{"compound": "PbCd2SeTe2", "space_group": "Cm", "system": "-0.75% uniaxial strain along [010]", "method": "HSE", "theoretical VBM–CBM gap [eV]": 1.78}